Computed values

- CaCoGeSi2 (I4mm): mBEEF density of states N(E) averaged over approximately EF ± 0.2 eV 0.386 states/eV per atom
- YCoAl2 (Cmcm): DFT-LDA density of states N(E) averaged over approximately EF ± 0.2 eV 0.782 states/eV per atom
- PbSi3CGe3 (Pmm2), +3.6% biaxial strain in the (100) plane, other dimensions held: vdW-DF3-opt2 density of states N(E) averaged over approximately EF ± 0.2 eV 0.048 states/eV per atom, E_strained − E_unstrained 28.23 meV per atom, mean biaxial stress (tension positive) 5.585 GPa
- LaYCo (Immm), uniaxial strain ε = +1.6% along [100]: HSE12 density of states N(E) averaged over approximately EF ± 0.2 eV 0.531 states/eV per atom, E_strained − E_unstrained 1.852 meV per atom, uniaxial tensile stress (negative in compression) 1.329 GPa
- CuCrSe2 (R3m), at 10 GPa: DFT (PBEsol) density of states N(E) averaged over approximately EF ± 0.2 eV 0.281 states/eV per atom, mean Fermi speed 2.294 10⁵ m/s, near-EF spin polarization 27.02 %, highest spin moment of any atom 2.694 Bohr magnetons
- VS2 (R-3m), -0.8% (0001) biaxial strain: HSE06+D3(BJ) density of states N(E) averaged over approximately EF ± 0.2 eV 0.210 states/eV per atom, near-EF spin polarization -12.87 %, highest spin moment of any atom 0.942 Bohr magnetons, E_strained − E_unstrained 41.81 meV per atom, mean biaxial stress (tension positive) -5.524 GPa
- Y4RuCo (I422): DFT-LDA density of states N(E) averaged over approximately EF ± 0.2 eV 1.194 states/eV per atom
- MoP (P-6m2), +1.5% biaxial strain in the (0001) plane: GW (G₀W₀@PBE) density of states N(E) averaged over approximately EF ± 0.2 eV 0.449 states/eV per atom, mean Fermi speed 5.801 10⁵ m/s
- TaMoW2 (Fm-3m): PBEsol+SOC (remark: doubtful) density of states N(E) averaged over approximately EF ± 0.2 eV 0.388 states/eV per atom
- Au8Sn (I4/mmm): HSE03 (remark: doubtful) density of states N(E) averaged over approximately EF ± 0.2 eV 0.234 states/eV per atom
- InAuSn (F-43m), same cell size and shape as InNiSn: WC density of states N(E) averaged over approximately EF ± 0.2 eV 0.250 states/eV per atom, mean Fermi speed 11.47 10⁵ m/s
- Ba2AgMg (Amm2): MS-PBEl density of states N(E) averaged over approximately EF ± 0.2 eV 0.789 states/eV per atom, mean Fermi speed 3.466 10⁵ m/s